DFT results

PBEsol, harmonic predicts that LiPtH2 in P4/mmm, no. 123 (element: H) has a H RMS thermal displacement per Cartesian direction at 298 K from PBEsol of 0.185 angstrom.